## orthorhombic AcCuMgS3 (Cmcm)
HSEsol results
magnetic moment: 0.00 Bohr magnetons per atom

## hexagonal La2RhAs2 (P6_3/mmc)
DFT-r2SCAN results
modulus of rigidity: 30 GPa
tensile modulus: 81 GPa